DFT results

| formula | system | theory | remark | calculated mean energy of the majority-spin Bi s level in the gap (above the valence band edge) [eV] | calculated bottom of the majority-spin Bi s level in the gap (above the valence band edge) [eV] | calculated top of the majority-spin Bi s level in the gap (above the valence band edge) [eV] | filling of the majority-spin Bi s level in the gap [%] | share on Bi of the majority-spin Bi s level in the gap [%] |
|---|---|---|---|---|---|---|---|---|
| Bi-doped SnO₂ (P42/mnm, 4.17% of Sn sites substituted, 1.1×10²¹ cm⁻³) | periodic charge-neutral doping, pristine r2SCAN lattice constants, SOC not included | TASK on r2SCAN geometries | not checked against measurements; its carriers are neither clearly free nor bound | 1.61 | 1.40 | 1.68 | 100 | 32 |